a-SiO₂ (4.1 OH/nm²), O atom (in C12H28HfO4; bonded to C and Hf; O-C 1.41 Å, O-Hf 1.93 Å; one of 2 alike) of reacted Hf(OiPr)4 (split into C9H21HfO3 (on O) and C3H7O (on Si)), coverage 0.34 per nm² by r2SCAN+rVV10 (remark: one small patch, and a learned potential made the glass; the surface is metastable, as it has a lower form; other products may be lower) -> height relative to the topmost heavy atom of the surface before adsorption 2.3 Å
amorphous gallium zinc oxide with an atomic Ga:Zn ratio of 1:1, Ga atom (bonded to 5 O; 3.50 Å from the defect) at an O vacancy (charge 0; the missing O was bonded to 1 Ga and 3 Zn; nearest metals Zn at 1.6 Å, Zn at 1.6 Å, Zn at 1.9 Å, Ga at 2.2 Å and Ga at 3.2 Å) by LAK on r2SCAN geometries (remark: such values missed their lab check; a learned potential made the glass) -> C_Q(⁷¹Ga) -8.9 MHz